{"formula": "a-Al2O3 with F coverage of 7.2 nm⁻²", "case": "surface Al atom (bonded to 2 F and O, and to 2 F of the adsorbate; level with the adsorbate-free surface's top heavy atom) beside reacted MoF6 (turned into F6MoO (with O from the slab, on Al)), coverage 0.90 per nm²", "xc": "HSE06 ΔSCF on r²SCAN+rVV10 geometries", "remark": "its lab check passed, but had no case like this; one small patch, and a learned potential made the glass; the surface is metastable, as it has a lower form; its calibration, in a metal, may not carry over; other products may be lower", "core-level Al 2p3/2 binding energy (from the vacuum level of the adsorbate-free surface, calibrated to one measured line) [eV]": 81.84}
{"formula": "AlN(0001) with a 3:4 ratio of adsorbed F to top-layer Al", "case": "surface Al atom (bonded to F and 3 N; 1.8 Å below the surface's top heavy atom; one of 6 alike)", "xc": "r²SCAN ΔSCF on r²SCAN+rVV10 geometries", "remark": "its lab check passed, but had no case like this; the slab has an unscreened polarization field; its calibration, in a metal, may not carry over", "core-level Al 2p3/2 binding energy (from the vacuum level, calibrated to one measured line) [eV]": 80.69}
{"formula": "bare NiAl(110)", "case": "surface Al atom (bonded to 6 Ni and 2 Al, and to 2 F of the adsorbate; 0.5 Å above the adsorbate-free surface's top heavy atom) beside reacted WF6 (split into F5W (on Al and Ni) and F (on Al)), coverage 1.08 per nm²", "xc": "RPBE ΔSCF on r²SCAN+rVV10 geometries", "remark": "its lab check passed, but had no case like this; its calibration, in a metal, may not carry over; other products may be lower", "core-level Al 2p3/2 binding energy (from the Fermi level, calibrated to one measured line) [eV]": 73.66}
{"formula": "RuAl(110) (clean surface)", "case": "surface Al atom (bonded to 6 Ru and 2 Al, and to O of the adsorbate; level with the adsorbate-free surface's top heavy atom; one of 3 alike) beside reacted O3 (split into 3 × O (on Al and Ru)), coverage 1.00 per nm²", "xc": "PBEsol ΔSCF on r²SCAN+rVV10 geometries", "remark": "its lab check passed, but had no case like this; its calibration, in a metal, may not carry over; other products may be lower", "core-level Al 2p3/2 binding energy (from the Fermi level, calibrated to one measured line) [eV]": 71.98}
{"formula": "α-cristobalite SiO2(101) with 4.9 single silanols per nm²", "case": "Al atom (in C4H9AlO; bonded to O and C, and to 2 O of the surface) of the adsorbed product of the step O-AlMe(OiPr)* + H → O-AlMe(OCMe2)* + H2 (earlier: AlMe2(OiPr) monomer binds at O-H and loses Me as CH4), coverage 0.61 per nm²", "xc": "PBEsol ΔSCF on r²SCAN+rVV10 geometries", "remark": "its lab check passed, but had no case like this; its calibration, in a metal, may not carry over; the product may have lower forms", "core-level Al 2p3/2 binding energy (from the vacuum level of the adsorbate-free surface, calibrated to one measured line) [eV]": 79.39}